Relaxed structures from a DFT study of interstitial H in amorphous In-Nb oxide (In:Nb = 5:1)

They can include metastable forms and reference structures, such as a clean host or a free molecule. Learned potentials proposed many of the starting structures, and made any amorphous part.

A periodic cell (HIn50Nb10O100, charge +1), relaxed in r2SCAN:
161
Lattice="12.9626 0 0 0 12.9626 0 0 0 12.9626" pbc="T T T"
O 3.011 2.147 0.069
O 10.419 3.568 0.126
O 8.454 11.054 0.06
In 4.397 3.842 0.27
O 5.467 7.474 0.441
In 4.724 11.684 0.505
O 3.406 9.765 0.559
O 7.168 5.537 0.693
In 2.141 5.991 0.738
O 0.671 4.283 0.864
O 12.882 10.028 1.02
Nb 9.388 12.615 1.023
In 9.36 9.431 1.115
In 9.015 4.66 1.215
In 1.725 11.071 1.282
In 12.721 7.922 1.602
O 10.598 0.857 1.756
O 5.251 2.487 1.759
O 3.496 4.777 1.902
In 7.159 7.337 1.935
O 3.382 12.505 2.034
O 10.078 11.162 2.139
In 3.135 1.617 2.151
O 11.858 5.874 2.189
O 1.645 7.306 2.226
O 8.083 3.094 2.327
O 10.78 8.476 2.319
O 5.559 10.84 2.263
O 7.819 12.544 2.356
O 7.793 9.317 2.549
O 8.761 6.13 2.717
O 0.179 12.122 2.739
O 1.195 2.123 2.822
In 12.31 1.047 2.941
In 0.068 4.258 2.877
In 11.822 10.4 2.892
Nb 6.517 2.7 3.161
Nb 7.244 11.037 3.232
O 2.123 10.331 3.265
O 11.54 2.899 3.379
In 10.512 6.766 3.606
O 6.005 7.404 3.62
In 4.037 11.059 3.738
O 12.913 8.787 3.845
O 5.795 4.229 4.044
In 3.643 4.714 4.064
In 2.04 8.269 4.052
O 3.634 2.306 4.159
O 6.383 1.226 4.332
O 1.455 4.499 4.386
O 3.476 6.748 4.525
In 1.084 11.802 4.631
O 5.922 11.522 4.67
In 10.159 3.294 4.79
O 8.353 10.769 4.841
O 11.036 5.158 4.914
O 3.925 9.251 4.875
O 11.246 10.868 4.943
O 0.142 0.774 5.039
In 1.705 2.303 5.031
O 9.497 0.312 5.095
O 8.112 3.13 5.059
Nb 5.097 7.774 5.121
O 3.06 12.353 5.146
O 10.559 7.87 5.448
In 4.611 0.842 5.587
In 7.066 4.824 5.686
In 12.325 8.996 5.859
Nb 9.809 11.618 5.876
O 8.512 6.166 6.017
O 6.585 8.888 5.964
In 7.892 1.263 6.096
O 5.531 6.176 6.118
O 1.204 7.606 6.082
In 8.572 8.294 6.247
O 0.704 10.664 6.259
O 3.224 4.513 6.371
In 1.258 5.347 6.371
O 10.526 2.437 6.639
In 6.505 10.877 6.618
O 5.904 1.952 6.847
O 0.793 3.071 6.76
In 10.564 5.979 6.79
O 2.966 1.336 6.873
In 12.299 1.421 6.917
O 9.355 10.074 7.164
O 4.885 12.172 7.231
O 7.995 12.331 7.199
O 10.889 12.437 7.437
O 12.497 5.745 7.466
In 2.697 12.266 7.547
O 3.977 8.285 7.576
In 4.6 5.302 7.738
In 1.86 8.572 7.834
O 6.771 4.523 7.936
O 0.676 0.189 8.017
O 9.484 7.414 8.007
O 12.223 9.186 7.993
O 8.08 2.01 8.105
In 2.523 2.84 8.205
In 12.654 11.242 8.311
O 6.631 7.409 8.44
O 1.885 10.529 8.535
Nb 6.247 2.607 8.588
O 9.938 4.774 8.578
In 9.925 2.72 8.699
O 6.006 10.086 8.736
O 4.509 3.423 8.781
O 1.808 4.673 8.845
In 8.147 5.96 8.76
In 10.275 9.096 8.888
O 12.079 2.492 8.954
Nb 5.182 8.322 9.049
In 12.636 4.538 9.092
In 9.301 12.392 9.059
In 5.479 12.023 9.296
O 4.37 6.408 9.411
O 1.412 7.323 9.455
O 5.713 1.112 9.655
O 3.455 12.355 9.747
O 10.691 10.943 9.787
In 0.187 1.01 10.04
O 9.824 1.195 10.18
O 2.072 2.013 10.271
O 11.049 7.402 10.328
O 7.498 12.054 10.261
In 2.663 5.905 10.382
O 8.682 8.868 10.382
O 0.189 11.971 10.382
O 7.261 2.973 10.506
O 3.736 9.22 10.465
In 2.146 10.789 10.639
O 8.091 6.194 10.893
In 0.074 7.717 10.925
H 6.762 3.639 11.019
O 5.822 7.903 11.006
O 12.904 4.727 11.095
O 0.502 9.642 11.293
In 3.418 0.761 11.4
In 7.14 0.95 11.36
In 7.487 10.175 11.421
Nb 9.643 7.589 11.609
O 5.549 4.811 11.745
In 11.803 10.852 11.718
O 12.664 1.777 11.931
O 2.766 4.65 12.034
Nb 6.541 6.359 12.031
In 1.251 3.174 12.084
O 2.96 7.274 12.142
O 5.577 10.317 12.129
In 10.595 1.66 12.193
O 5.308 0.364 12.268
Nb 4.278 8.652 12.301
O 10.636 9.06 12.385
O 2.555 11.991 12.393
O 10.774 12.427 12.539
O 8.549 1.045 12.839
O 10.05 6.221 12.847
O 0.166 6.871 12.794
In 11.867 5.121 12.921
O 8.065 8.069 12.903

A periodic cell (HIn50Nb10O100, charge +1), relaxed in HSE06:
161
Lattice="12.9626 0 0 0 12.9626 0 0 0 12.9626" pbc="T T T"
O 2.994 2.149 0.07
O 10.411 3.564 0.133
O 8.521 11.054 0.053
In 4.354 3.844 0.273
O 5.498 7.486 0.431
O 3.444 9.786 0.546
In 4.757 11.647 0.516
O 7.178 5.547 0.684
In 2.13 5.996 0.743
O 0.657 4.284 0.857
Nb 9.438 12.614 1.025
In 9.402 9.437 1.132
O 12.951 9.958 1.119
In 9.005 4.659 1.198
In 1.743 11.044 1.292
In 12.729 7.893 1.635
O 10.6 0.848 1.795
O 5.227 2.498 1.763
O 3.491 4.795 1.897
In 7.191 7.358 1.918
O 3.387 12.494 1.992
In 3.133 1.59 2.144
O 10.171 11.164 2.081
O 11.856 5.862 2.204
O 8.025 3.122 2.317
O 1.638 7.27 2.259
O 5.574 10.867 2.286
O 10.798 8.467 2.352
O 7.878 12.497 2.358
O 7.809 9.347 2.537
O 8.786 6.142 2.672
O 1.205 2.114 2.804
O 0.193 12.117 2.774
In 12.33 1.037 2.948
In 0.067 4.249 2.865
In 11.861 10.381 2.924
Nb 6.483 2.72 3.159
Nb 7.261 11.036 3.248
O 2.161 10.336 3.288
O 11.576 2.883 3.42
In 10.504 6.75 3.619
O 6.037 7.417 3.601
In 4.066 11.055 3.755
O 12.947 8.783 3.895
O 5.784 4.227 4.067
In 3.639 4.742 4.051
In 2.061 8.275 4.057
O 3.631 2.296 4.151
O 6.37 1.248 4.312
O 1.455 4.505 4.369
O 3.505 6.766 4.502
In 1.127 11.817 4.638
O 5.943 11.523 4.686
In 10.17 3.289 4.798
O 8.36 10.767 4.828
O 11.016 5.15 4.927
O 3.967 9.235 4.865
O 0.19 0.791 5.039
In 1.719 2.326 5
O 11.207 10.85 4.951
O 9.478 0.285 5.126
O 8.131 3.131 5.07
Nb 5.134 7.769 5.091
O 3.094 12.364 5.132
O 10.583 7.853 5.461
In 4.608 0.851 5.589
In 7.083 4.827 5.693
O 8.525 6.185 5.919
In 12.335 8.984 5.88
Nb 9.802 11.601 5.894
O 6.588 8.886 5.96
In 7.884 1.255 6.083
O 5.543 6.191 6.107
O 1.231 7.609 6.133
In 8.574 8.278 6.221
O 0.671 10.688 6.242
O 3.224 4.562 6.363
In 1.26 5.351 6.355
O 10.573 2.413 6.621
In 6.503 10.866 6.629
O 0.854 3.083 6.744
O 5.923 1.917 6.847
In 10.552 5.981 6.794
O 3.001 1.333 6.905
In 12.364 1.467 6.899
O 9.299 10.052 7.141
O 7.982 12.328 7.208
O 4.882 12.141 7.253
O 10.872 12.384 7.445
O 12.493 5.697 7.453
O 3.985 8.333 7.628
In 2.726 12.29 7.597
In 4.62 5.305 7.726
O 6.778 4.519 7.919
In 1.898 8.548 7.882
O 0.697 0.211 7.988
O 9.446 7.4 7.996
O 12.151 9.235 7.989
O 8.093 2.033 8.089
In 2.548 2.845 8.215
In 12.673 11.262 8.207
O 6.609 7.389 8.45
O 9.889 4.769 8.533
O 1.878 10.525 8.523
Nb 6.261 2.584 8.575
In 9.955 2.728 8.65
O 4.541 3.417 8.738
In 8.133 5.955 8.792
O 6.011 10.076 8.773
O 12.111 2.517 8.92
O 1.834 4.661 8.883
In 10.211 9.105 8.872
In 9.265 12.433 9.049
In 12.687 4.545 9.1
Nb 5.199 8.319 9.067
In 5.469 12.013 9.308
O 4.329 6.418 9.376
O 1.381 7.342 9.515
O 5.732 1.101 9.617
O 10.495 10.93 9.832
O 3.449 12.34 9.768
In 0.168 1.014 10.014
O 9.872 1.221 10.13
O 2.061 1.986 10.273
O 11.021 7.44 10.332
O 0.087 11.968 10.268
O 7.473 12.086 10.279
In 2.663 5.931 10.402
O 8.638 8.836 10.4
O 7.202 2.949 10.53
O 3.72 9.239 10.506
In 2.092 10.78 10.63
O 8.06 6.195 10.909
H 6.707 3.623 11.029
In 0.022 7.767 10.962
O 5.772 7.857 10.999
O 12.87 4.702 11.101
O 0.43 9.693 11.311
In 3.352 0.72 11.438
In 7.09 0.949 11.397
In 7.538 10.228 11.422
Nb 9.625 7.606 11.623
In 11.702 10.893 11.607
O 5.533 4.811 11.779
O 12.645 1.79 11.889
O 2.736 4.657 12.035
Nb 6.524 6.347 12.05
In 1.23 3.177 12.073
In 10.577 1.68 12.151
O 2.994 7.275 12.185
O 5.633 10.287 12.15
O 5.263 0.327 12.256
Nb 4.293 8.659 12.292
O 10.631 9.065 12.377
O 2.452 11.975 12.371
O 10.812 12.475 12.546
O 8.562 1.013 12.815
O 10.058 6.21 12.802
O 0.163 6.873 12.8
In 11.86 5.122 12.918
O 8.104 8.066 12.935

A periodic cell (In50Nb10O100), relaxed in r2SCAN:
160
Lattice="12.9626 0 0 0 12.9626 0 0 0 12.9626" pbc="T T T"
O 3.035 2.156 0.068
O 10.437 3.559 0.138
O 8.477 11.057 0.053
In 4.401 3.857 0.267
O 5.485 7.489 0.455
In 4.735 11.687 0.522
O 3.423 9.777 0.571
O 7.148 5.503 0.682
In 2.146 6 0.752
O 0.674 4.285 0.887
O 12.907 10.026 1.05
Nb 9.393 12.625 1.034
In 9.379 9.433 1.118
In 9.003 4.642 1.188
In 1.743 11.088 1.293
In 12.736 7.931 1.629
O 10.6 0.854 1.789
O 5.261 2.516 1.769
O 3.506 4.788 1.909
In 7.167 7.329 1.919
O 3.404 12.526 2.049
O 10.082 11.16 2.148
In 3.167 1.636 2.161
O 11.871 5.892 2.201
O 1.663 7.315 2.247
O 8.101 3.085 2.336
O 10.793 8.483 2.343
O 5.578 10.849 2.277
O 7.832 12.546 2.361
O 7.798 9.309 2.533
O 8.777 6.128 2.671
O 0.201 12.137 2.739
O 1.222 2.135 2.829
In 12.338 1.06 2.937
In 0.071 4.279 2.903
In 11.834 10.416 2.904
Nb 6.528 2.714 3.177
Nb 7.276 11.026 3.24
O 2.16 10.358 3.279
O 11.554 2.902 3.378
In 10.5 6.754 3.613
O 6.039 7.399 3.626
In 4.074 11.103 3.76
O 12.951 8.821 3.858
O 5.817 4.252 4.054
In 3.66 4.722 4.075
In 2.073 8.296 4.063
O 3.649 2.35 4.181
O 6.358 1.237 4.327
O 1.467 4.522 4.397
O 3.5 6.763 4.528
In 1.116 11.827 4.63
O 5.985 11.498 4.686
In 10.156 3.276 4.784
O 8.421 10.71 4.81
O 11.053 5.139 4.905
O 3.967 9.267 4.866
O 0.163 0.794 5.043
In 1.723 2.323 5.04
O 11.285 10.903 4.954
O 9.453 0.314 5.117
O 8.117 3.125 5.065
Nb 5.125 7.777 5.12
O 3.092 12.412 5.132
O 10.615 7.87 5.445
In 4.626 0.914 5.673
In 7.096 4.833 5.702
O 8.557 6.199 5.871
In 12.359 9.022 5.867
Nb 9.816 11.621 5.88
O 6.606 8.883 5.979
In 7.845 1.254 6.131
O 5.554 6.192 6.135
O 1.235 7.623 6.101
In 8.609 8.308 6.197
O 0.755 10.698 6.27
O 3.254 4.526 6.373
In 1.287 5.353 6.393
O 10.563 2.459 6.64
In 6.489 10.855 6.65
O 0.829 3.093 6.769
In 10.571 5.973 6.775
O 2.951 1.331 6.916
In 12.333 1.453 6.926
O 5.963 1.918 6.93
O 9.402 10.053 7.142
O 4.857 12.135 7.234
O 7.998 12.267 7.194
O 10.887 12.444 7.436
O 12.507 5.757 7.466
O 3.994 8.377 7.587
In 2.672 12.248 7.558
In 4.656 5.272 7.749
O 6.833 4.517 7.911
In 1.875 8.572 7.867
O 0.664 0.19 8.033
O 9.467 7.404 7.98
O 12.221 9.201 7.992
O 8.14 1.882 8.144
In 2.586 2.854 8.246
In 12.634 11.255 8.332
O 6.631 7.408 8.457
O 9.934 4.774 8.558
O 1.85 10.523 8.569
In 9.945 2.72 8.702
Nb 6.35 2.642 8.781
O 4.553 3.457 8.825
In 8.155 5.963 8.793
O 6.039 10.108 8.793
O 12.117 2.527 8.948
O 1.834 4.687 8.852
In 10.264 9.09 8.882
In 9.295 12.449 9.048
In 12.668 4.562 9.098
Nb 5.189 8.338 9.061
In 5.469 12.06 9.284
O 4.338 6.454 9.365
O 1.404 7.321 9.482
O 5.54 1.125 9.719
O 10.666 10.951 9.779
O 3.43 12.328 9.755
In 0.177 1.026 10.05
O 9.994 1.181 10.171
O 2.079 2.016 10.28
O 11.038 7.421 10.323
O 7.497 12.129 10.263
O 7.275 2.889 10.412
In 2.685 5.916 10.399
O 8.678 8.884 10.387
O 0.174 11.985 10.397
O 3.739 9.227 10.484
In 2.138 10.8 10.667
O 8.102 6.201 10.9
In 0.058 7.725 10.945
O 5.82 7.901 11.014
O 12.9 4.727 11.108
O 0.49 9.651 11.308
In 3.473 0.78 11.369
In 7.104 1.007 11.391
In 7.5 10.239 11.387
Nb 9.627 7.591 11.621
O 5.426 4.915 11.734
In 11.781 10.86 11.701
O 12.687 1.773 11.958
O 2.739 4.663 12.05
Nb 6.526 6.341 12.024
In 1.261 3.17 12.104
O 5.6 10.327 12.139
In 10.615 1.657 12.198
O 2.98 7.282 12.163
O 5.32 0.386 12.334
Nb 4.298 8.662 12.312
O 10.649 9.06 12.388
O 2.574 12.01 12.407
O 10.802 12.432 12.574
O 8.569 1.044 12.833
O 10.067 6.208 12.829
O 0.176 6.879 12.813
In 11.881 5.122 12.938
O 8.099 8.056 12.924

A periodic cell (HIn50Nb10O100, charge -1), relaxed in r2SCAN:
161
Lattice="12.9626 0 0 0 12.9626 0 0 0 12.9626" pbc="T T T"
O 0.098 6.921 0.02
In 11.878 5.119 0.106
O 8.198 8.015 0.072
O 8.559 11.088 0.081
O 2.914 2.17 0.195
O 3.319 10.074 0.226
In 4.414 3.761 0.422
O 6.515 5.308 0.41
O 10.697 3.407 0.469
O 5.384 7.868 0.533
In 4.95 11.557 0.518
In 2.213 6.093 0.746
In 8.816 4.287 0.876
O 0.751 4.388 0.931
Nb 9.362 12.676 1.144
In 9.423 9.401 1.157
O 12.863 9.913 1.324
In 1.624 11.122 1.307
In 7.042 7.114 1.615
O 3.432 12.446 1.845
O 5.18 2.294 1.888
In 12.676 7.851 1.892
O 3.566 4.876 1.954
O 10.515 0.85 2.065
O 8.014 2.844 2.243
O 8.622 5.845 2.223
In 3.166 1.505 2.253
O 5.669 10.781 2.255
O 9.974 11.142 2.299
O 7.766 12.559 2.346
O 1.663 7.269 2.359
O 11.775 5.87 2.475
O 10.707 8.439 2.541
O 7.794 9.264 2.519
O 1.243 2.15 2.849
O 0.154 12.154 2.848
In 0.182 4.331 2.915
In 12.354 1.104 3.028
In 11.775 10.421 3.077
Nb 6.513 2.565 3.224
O 5.807 7.516 3.212
Nb 7.424 10.939 3.247
O 2.198 10.413 3.271
In 10.043 6.64 3.592
O 11.75 2.977 3.688
In 4.159 11.113 3.656
O 5.943 4.233 3.915
O 0.082 8.902 4.048
In 3.79 4.776 4.102
In 2.154 8.358 4.104
O 3.673 2.448 4.22
O 6.287 1.075 4.401
O 1.522 4.606 4.444
O 3.521 6.809 4.644
O 8.129 6.974 4.649
In 1.244 11.898 4.648
O 4.036 9.274 4.748
O 6.098 11.298 4.659
In 10.081 2.991 4.779
O 8.562 10.528 4.821
O 3.232 12.616 4.773
O 8.046 2.945 4.944
Nb 5.268 7.806 4.877
In 1.749 2.445 5.01
O 9.484 0.242 5.137
O 0.26 0.852 5.117
O 9.854 5.025 5.162
O 11.401 10.857 5.188
In 7.5 5.049 5.296
O 10.741 7.639 5.5
In 4.553 0.975 5.709
O 5.705 6.181 5.776
In 8.603 8.448 5.972
In 12.4 8.814 5.998
Nb 9.841 11.582 5.994
In 7.807 1.173 6.109
O 6.458 8.84 6.23
O 3.412 4.532 6.343
O 1.33 7.693 6.299
In 1.519 5.443 6.472
O 1.149 11.046 6.486
O 10.645 2.39 6.67
In 6.373 10.888 6.7
O 1.005 3.182 6.807
O 5.977 1.941 6.899
In 10.628 5.97 6.871
In 12.521 1.635 6.979
O 2.968 1.256 7.057
O 7.943 12.255 7.142
O 9.288 10.011 7.17
O 7.077 4.501 7.366
O 12.591 5.693 7.386
O 4.813 12.188 7.372
In 4.912 5.442 7.545
O 4.011 9.205 7.551
O 10.766 12.337 7.585
In 2.644 12.149 7.732
O 9.179 7.29 7.751
O 11.978 9.336 7.978
In 2.101 8.401 8.144
O 0.649 0.273 8.158
O 8.251 1.77 8.204
In 12.646 11.303 8.164
In 2.68 2.889 8.299
O 3.699 6.878 8.519
O 6.311 6.964 8.471
Nb 6.386 2.748 8.586
O 10.028 4.827 8.601
In 10.035 2.782 8.691
O 4.687 3.637 8.686
Nb 5.295 8.538 8.687
In 8.089 5.784 8.785
O 12.203 2.686 8.942
O 1.944 4.711 8.948
In 10.003 9.042 8.896
O 6.258 10.236 8.851
O 1.725 10.384 8.856
In 9.101 12.7 9.079
In 12.806 4.721 9.186
In 5.434 12.175 9.482
O 5.812 1.367 9.732
O 1.268 7.268 9.728
O 7.357 3.838 9.874
O 3.372 12.304 9.914
In 0.056 1.085 10.086
O 9.831 10.925 10.054
O 10.141 1.29 10.211
O 12.638 11.991 10.241
O 2.056 2.034 10.309
O 10.884 7.533 10.263
O 8.381 8.664 10.308
In 2.983 6.045 10.367
O 4.526 8.612 10.373
O 7.379 12.383 10.394
O 5.145 5.629 10.828
In 1.603 11.014 10.81
O 8.038 6.112 10.896
In 12.813 7.764 11.118
O 12.859 4.749 11.204
In 7.769 10.433 11.228
Nb 6.617 4.873 11.528
O 0.151 9.731 11.482
In 3.169 0.733 11.602
Nb 9.387 7.461 11.619
In 11.34 10.887 11.607
In 6.843 1.209 11.688
O 12.741 1.83 11.985
O 5.868 3.082 12.007
O 5.758 10.266 11.968
In 1.298 3.287 12.095
O 2.868 4.732 12.085
O 5.107 0.17 12.185
H 8.31 3.773 12.196
O 2.957 7.424 12.153
In 10.67 1.688 12.253
Nb 4.365 8.729 12.335
O 10.498 9.039 12.341
O 1.825 12.262 12.422
O 10.091 6.054 12.628
O 10.857 12.529 12.76
O 8.544 1.045 12.853

A periodic cell (HIn50Nb10O100, charge -1), relaxed in HSE06:
161
Lattice="12.9626 0 0 0 12.9626 0 0 0 12.9626" pbc="T T T"
In 11.864 5.102 0.061
O 8.223 8.012 0.103
O 8.568 11.085 0.076
O 2.899 2.137 0.2
O 3.343 10.022 0.305
O 10.661 3.419 0.414
In 4.382 3.722 0.414
O 6.57 5.315 0.403
In 4.925 11.549 0.516
O 5.397 7.846 0.558
In 2.201 6.064 0.758
In 8.791 4.268 0.875
O 0.718 4.379 0.931
Nb 9.421 12.641 1.111
In 9.443 9.407 1.18
In 1.654 11.106 1.323
O 12.943 9.872 1.37
In 7.064 7.086 1.609
In 12.658 7.823 1.847
O 3.408 12.45 1.822
O 5.146 2.305 1.924
O 3.564 4.863 1.939
O 10.558 0.849 1.984
O 10.175 11.153 2.148
O 7.954 2.857 2.23
O 8.657 5.841 2.202
In 3.154 1.49 2.273
O 1.63 7.26 2.341
O 5.655 10.856 2.273
O 7.885 12.506 2.395
O 11.767 5.865 2.469
O 7.822 9.344 2.53
O 10.732 8.429 2.559
O 1.231 2.14 2.833
In 0.129 4.315 2.901
O 0.177 12.156 2.875
In 12.352 1.089 3.013
In 11.845 10.393 3.099
Nb 6.486 2.601 3.236
O 5.899 7.553 3.235
O 2.21 10.437 3.297
Nb 7.376 10.965 3.279
In 10.066 6.61 3.599
O 11.715 2.947 3.661
In 4.156 11.136 3.679
O 5.927 4.255 3.935
In 2.171 8.375 4.044
In 3.764 4.798 4.086
O 0.123 8.918 4.12
O 3.642 2.484 4.236
O 6.267 1.115 4.392
O 1.465 4.609 4.427
O 3.539 6.839 4.545
O 8.189 6.928 4.669
O 4.046 9.282 4.726
O 6.068 11.353 4.693
In 1.265 11.94 4.663
O 3.233 12.694 4.705
In 10.087 2.979 4.816
O 8.572 10.604 4.795
O 8.047 2.96 4.94
Nb 5.275 7.825 4.858
In 1.718 2.479 4.974
O 0.269 0.886 5.118
O 9.489 0.275 5.177
O 9.897 5.005 5.173
O 11.379 10.895 5.171
In 7.485 5.051 5.313
O 10.764 7.607 5.52
In 4.53 1.006 5.712
O 5.7 6.231 5.787
In 8.619 8.428 5.963
In 12.417 8.75 6.032
Nb 9.841 11.595 5.982
In 7.78 1.167 6.091
O 6.504 8.878 6.098
O 3.393 4.627 6.302
O 1.328 7.65 6.369
In 1.481 5.432 6.453
O 1.192 11.128 6.508
O 10.697 2.399 6.681
In 6.377 10.875 6.705
O 1.055 3.179 6.814
O 5.968 1.922 6.903
In 10.616 5.948 6.89
In 12.562 1.656 6.989
O 2.997 1.24 7.115
O 9.279 10.001 7.131
O 7.932 12.261 7.157
O 7.042 4.534 7.368
O 12.575 5.64 7.411
O 4.807 12.162 7.364
In 4.89 5.465 7.536
O 4.032 9.122 7.553
O 10.749 12.313 7.585
O 9.174 7.291 7.751
In 2.651 12.161 7.774
O 11.965 9.364 7.957
In 12.645 11.318 8.132
O 0.639 0.285 8.171
O 8.236 1.825 8.155
In 2.114 8.361 8.188
In 2.697 2.866 8.336
O 6.311 7.013 8.475
Nb 6.401 2.761 8.569
O 4.694 3.63 8.627
O 9.962 4.813 8.578
O 3.71 6.854 8.599
In 10.039 2.782 8.668
In 8.066 5.804 8.793
Nb 5.26 8.529 8.758
O 6.218 10.216 8.835
In 9.974 9.058 8.878
O 1.739 10.356 8.862
O 12.205 2.675 8.952
O 1.972 4.674 8.993
In 9.089 12.691 9.068
In 12.855 4.68 9.195
In 5.446 12.209 9.431
O 5.855 1.397 9.735
O 1.265 7.252 9.772
O 7.312 3.862 9.871
O 3.4 12.31 9.901
O 9.819 10.925 10.023
In 0.058 1.074 10.089
O 10.084 1.306 10.18
O 12.634 11.982 10.214
O 2.054 2.001 10.332
O 10.856 7.585 10.254
O 8.369 8.693 10.329
In 2.974 6.021 10.414
O 4.483 8.632 10.425
O 7.356 12.361 10.377
In 1.556 10.992 10.79
O 5.141 5.607 10.876
O 8.021 6.133 10.899
In 12.775 7.774 11.108
O 12.859 4.691 11.2
In 7.741 10.44 11.256
Nb 6.622 4.873 11.537
O 0.106 9.732 11.476
In 3.166 0.698 11.609
Nb 9.371 7.488 11.622
In 11.302 10.881 11.563
In 6.836 1.205 11.704
O 12.715 1.813 11.973
O 5.881 3.089 12.046
O 5.756 10.233 12.026
In 1.282 3.25 12.118
O 2.842 4.699 12.104
O 5.105 0.172 12.204
In 10.637 1.694 12.217
H 8.315 3.777 12.174
O 2.985 7.39 12.201
O 10.48 9.05 12.348
Nb 4.368 8.705 12.389
O 1.866 12.192 12.402
O 10.122 6.087 12.559
O 10.836 12.544 12.668
O 8.539 1.019 12.847
O 0.077 6.901 12.95

A periodic cell (In50Nb10O100), relaxed in r2SCAN:
160
Lattice="12.9626 0 0 0 12.9626 0 0 0 12.9626" pbc="T T T"
In 11.837 5.131 0.044
O 0.083 6.91 0.011
O 8.184 8.108 0.039
O 8.529 11.129 0.089
O 2.871 2.112 0.198
O 10.459 3.495 0.184
O 7.046 5.243 0.296
O 3.372 9.97 0.321
In 4.34 3.667 0.388
O 5.391 7.644 0.482
In 4.943 11.524 0.509
In 2.195 6.067 0.733
O 0.676 4.363 0.908
In 8.875 4.443 1.062
In 9.452 9.454 1.145
Nb 9.357 12.7 1.132
O 12.886 9.891 1.315
In 1.651 11.073 1.301
In 7.101 7.229 1.628
O 3.44 12.408 1.829
O 5.172 2.265 1.887
O 3.586 4.861 1.906
In 12.667 7.837 1.886
O 10.536 0.914 1.974
O 8.015 2.89 2.223
In 3.163 1.452 2.283
O 5.681 10.775 2.261
O 10.03 11.197 2.263
O 8.6 5.963 2.386
O 1.634 7.197 2.378
O 7.787 12.583 2.376
O 11.73 5.875 2.471
O 10.717 8.482 2.542
O 7.831 9.291 2.512
O 1.254 2.152 2.847
O 0.166 12.163 2.822
In 0.173 4.373 2.912
In 12.359 1.115 2.995
In 11.803 10.426 3.064
Nb 6.51 2.585 3.207
O 5.83 7.565 3.214
O 2.197 10.395 3.284
Nb 7.409 10.963 3.25
O 11.712 2.999 3.597
In 10.073 6.728 3.663
In 4.153 11.096 3.656
O 5.946 4.247 3.891
O 0.088 8.889 4.039
In 3.791 4.769 4.075
In 2.16 8.335 4.098
O 3.681 2.47 4.216
O 6.298 1.109 4.405
O 1.53 4.611 4.427
O 3.546 6.794 4.625
In 1.239 11.917 4.629
O 8.12 7.017 4.733
O 6.082 11.329 4.66
O 3.221 12.666 4.692
In 10.099 3.03 4.778
O 4.044 9.261 4.758
O 8.551 10.554 4.824
O 8.054 2.983 4.937
Nb 5.29 7.807 4.886
In 1.751 2.447 5.001
O 9.487 0.261 5.12
O 0.243 0.868 5.094
O 9.869 5.06 5.175
O 11.403 10.871 5.171
In 7.515 5.072 5.297
O 10.758 7.685 5.524
In 4.551 0.971 5.691
O 5.718 6.17 5.786
In 8.6 8.499 6.012
In 12.432 8.852 5.996
Nb 9.851 11.606 5.977
In 7.811 1.195 6.084
O 6.45 8.857 6.249
O 1.347 7.695 6.284
O 3.406 4.527 6.362
In 1.518 5.446 6.446
O 1.142 11.054 6.461
O 10.653 2.4 6.651
In 6.376 10.902 6.695
O 1.002 3.192 6.793
O 5.955 1.945 6.91
In 10.652 6.006 6.876
O 2.965 1.267 7.036
In 12.524 1.638 6.966
O 7.933 12.289 7.138
O 9.291 10.06 7.187
O 4.8 12.201 7.329
O 7.099 4.503 7.414
O 12.609 5.707 7.377
In 4.897 5.464 7.549
O 4.009 9.188 7.558
O 10.772 12.36 7.566
In 2.63 12.159 7.722
O 9.214 7.336 7.767
O 11.984 9.346 7.979
O 0.652 0.275 8.141
In 2.097 8.388 8.143
In 12.641 11.316 8.15
O 8.241 1.816 8.166
In 2.705 2.909 8.273
O 6.303 6.968 8.498
Nb 6.414 2.768 8.551
O 10.038 4.84 8.582
O 3.696 6.876 8.559
In 10.038 2.793 8.663
O 4.719 3.68 8.718
Nb 5.283 8.552 8.711
In 8.122 5.833 8.757
O 1.722 10.379 8.824
O 12.199 2.686 8.929
In 10.017 9.065 8.905
O 6.237 10.255 8.851
O 1.946 4.694 8.967
In 9.093 12.681 9.055
In 12.809 4.718 9.166
In 5.434 12.216 9.43
O 5.82 1.397 9.726
O 1.241 7.252 9.71
O 3.374 12.309 9.874
O 7.407 3.77 9.98
O 9.839 10.928 10.048
In 0.055 1.089 10.068
O 10.118 1.275 10.151
O 12.656 11.996 10.231
O 2.045 2.022 10.311
O 10.879 7.526 10.287
O 8.377 8.673 10.31
In 2.943 6.036 10.376
O 4.496 8.641 10.393
O 7.366 12.369 10.377
O 8.104 6.093 10.844
In 1.611 10.993 10.772
O 5.134 5.711 10.97
In 12.819 7.771 11.116
O 12.842 4.744 11.184
In 7.755 10.431 11.245
Nb 6.631 4.878 11.444
O 0.159 9.733 11.471
In 3.157 0.703 11.583
Nb 9.383 7.488 11.619
In 11.357 10.896 11.587
In 6.822 1.188 11.663
O 12.691 1.826 11.975
O 5.911 3.117 12.066
In 1.261 3.261 12.083
O 2.837 4.694 12.074
O 2.922 7.405 12.146
O 5.784 10.175 12.051
O 5.098 0.138 12.164
In 10.619 1.654 12.187
O 10.507 9.064 12.331
Nb 4.388 8.651 12.364
O 1.888 12.183 12.41
O 10.027 6.118 12.747
O 10.823 12.527 12.719
O 8.52 1.088 12.829
